## amorphous CoNb (atomic ratio Co:Nb = 84:16)
r2SCAN meta-GGA results
remark: a learned potential made the glass
density ρ: 8.901 g/cc
mean coordination number: 12.5
average bond distance: 2.576 Å
ΔE$_{form}$: 0.0886 eV/atom

## amorphous Al–La–Ta–O (19.2 at.% Al, 12.8 at.% La, 5.7 at.% Ta and 62.3 at.% O)
r2SCAN+rVV10 results
remark: a learned potential made the glass
density ρ: 5.289 g/cc
E-modulus: 95.1 GPa
mean cationic coordination number ⟨CN⟩: 5.43
average bond distance: 2.134 Å
ΔE$_{form}$: -3.40 eV/atom